{"formula": "zinc-blende HfC", "xc": "DFT-LDA", "density [g/cm3]": 10.36, "average nearest-neighbor distance ⟨dNN⟩ [Å]": 2.148, "lattice constant a [Å]": 4.961, "average Hf-site bond length (4 nearest neighbors) [Å]": 2.148, "lab value": "HfC (fcc, Fm-3m): density = 12.3 g/cm³"}